Calculated properties

Compound	Space group	Theory	Average distance from the Zr site to its 2 nearest neighbors [Å]
ZrPt2S4Te2	C2/m	r2SCAN+D3(BJ)	2.568